DFT results

Task: estimate the r2SCAN meta-GGA result for ordered Cd$_{0.5}$Hg$_{0.5}$S$_{0.5}$Te$_{0.5}$ (Cm, #8).
Answer: mean interatomic distance between mercury and its 4 nearest neighbouring atoms 2.692 Å

Q: What does DFT-LDA give for ScAg$_2$InO$_4$ (P$\bar{3}$m1, #164) (remark: doubtful: it includes the strain energy of another functional's geometry)?
A: The formation energy per atom is -1.9 eV atom⁻¹.

Q: What does HSE06 hybrid DFT give for Ba2Cu2O3 (C2/m)?
A: The calculated VBM–CBM gap is 3.5 eV.

Task: estimate the r2SCAN meta-GGA result for Zn9Al2Ga (P-1).
Answer: calculated VBM–CBM gap 0.0 eV

Task: estimate the PET-OMat-S (machine-learned potential) result for VCrNi$_{10}$ (C2/m, #12).
Answer: transverse wave speed c$_T$ in a polycrystalline solid 3.334 km/s and Debye temperature Θ$_D$ from the average sound velocity 498.9 K

Task: estimate the DFT (PBEsol) result for ordered InP$_{0.4}$As$_{0.4}$Sb$_{0.2}$ (R3m, #160) (remark: doubtful).
Answer: c-axis lattice thermal conductivity at room temperature 7.601 W/mK

Q: What does DFT (PBEsol) give for CuMnAs (P4/nmm, #129) (-1% biaxial strain in the (001) plane) (remark: not the ground state)?
A: The out-of-plane strain ε$_⊥$ for the (001) orientation is 0.774 %.

Task: estimate the DFT (PBEsol) result for Ti3BC3 (P4/mmm).
Answer: crystallographic density D$_x$ 4.657 g/cm3, ⟨d$_{NN}$⟩ 1.829 Å, cell parameter a 3.049 Å, c-axis length 7.302 Å and average first-shell bond length around the Ti site 2.145 Å

Task: estimate the r2SCAN meta-GGA result for hexagonal tungsten mononitride (P$\bar{6}$m2, #187) (+3.6% shear strain between [1-100] and [11-20]).
Answer: ⟨d$_{NN}$⟩ 2.178 Å, shortest W–neighbor distance in the first coordination shell 2.178 Å and longest W–X distance (X = first-shell neighbor) 2.205 Å

Q: What does PET-MAD-S 1.6 (machine-learned potential) give for Ta$_2$MoSi (Ama2, #40)?
A: The formation energy per atom is -0.3 eV atom⁻¹.

Task: estimate the HSE06 hybrid DFT result for Zn$_2$Cd$_5$Te$_7$ (Imm2, #44).
Answer: calculated VBM–CBM gap 1.8 eV

Task: estimate the HSE06 hybrid DFT result for WRu$_3$Cu$_2$ (P4/mmm, #123) (on the lattice of WPt3Cu2).
Answer: calculated VBM–CBM gap 0.0 eV

Q: What does sX-LDA give for platinum pernitride (PtN$_2$) (Pa$\bar{3}$, #205) (+0.75% uniaxial strain along [001])?
A: The calculated VBM–CBM gap is 1.7 eV.

Task: estimate the DFT-LDA result for MgCuF$_4$ (P2$_1$/c, #14) (remark: doubtful: it includes the strain energy of another functional's geometry).
Answer: formation energy per atom -2.7 eV atom⁻¹

Q: What does rVV10 give for ordered InSe$_{0.5}$S$_{0.5}$ (P3m1, #156) (remark: without LO-TO splitting)?
A: The highest Γ-point phonon frequency is 260 1/cm.

Q: What does DFT-LDA give for scandium monotelluride (ScTe) (P6$_3$/mmc, #194) (at 4.5 GPa)?
A: The DOS near E$_F$ (about ±0.2 eV) is 0.479 states/eV per atom.

Q: What does DFT (PBEsol) give for ordered Cd$_{0.4}$Mg$_{0.6}$S$_{0.4}$Te$_{0.6}$ (R3m, #160) (+1% biaxial strain in the (0001) plane)?
A: The E(ε) − E(0) is 1.336 meV atom⁻¹ and the average in-plane stress (σ$_{xx}$ + σ$_{yy}$)/2 (tensile > 0) is 0.722 GPa.

Q: What does HSE06 hybrid DFT give for Ti6BAs2 (P-62m)?
A: The compression modulus is 162 GPa.

Task: estimate the r2SCAN meta-GGA result for Cu2ZnGeTe4 (I-42m) (-1.5% uniaxial strain along [100]).
Answer: lowest zone-centre optic mode frequency (negative when imaginary) 54.93 1/cm

Task: estimate the r²SCAN+D3(BJ)-ATM result for CdSnZn2Te4 (I-4) (+1.5% uniaxial strain along [001], other dimensions held).
Answer: E(ε) − E(0) 1.063 meV atom⁻¹ and uniaxial stress (+ tensile, − compressive) 0.671 GPa

Task: estimate the vdW-DF3-opt2 result for MoOBr$_2$Cl$_2$ (P1, #1).
Answer: ΔE$_{mix}$ vs. I4 MoOCl$_4$ and I4 MoOBr$_4$ -0.567 meV atom⁻¹

Task: estimate the HISS+SOC result for NaLi$_2$BiBr$_6$ (R$\bar{3}$, #148) (+2.25% biaxial strain in the (0001) plane, other dimensions held).
Answer: calculated VBM–CBM gap 3.5 eV

Q: What does r2SCAN meta-GGA give for wurtzite magnesium selenide (+0.75% biaxial strain in the (11-20) plane)?
A: The atomic volume is 26 Å^3/atom.

Q: What does HSE06 hybrid DFT give for BaScZn$_4$ (Pmmm, #47)?
A: The DOS near E$_F$ (about ±0.2 eV) is 0.545 states/eV per atom, the G$_{VRH}$ is 24.46 GPa, the Young's modulus (Voigt–Reuss–Hill average) is 61.56 GPa, the ν (Hill average) is 0.258, the aggregate compressional wave velocity V$_P$ is 3.677 km/s and the transverse wave speed c$_T$ in a polycrystalline solid is 2.099 km/s.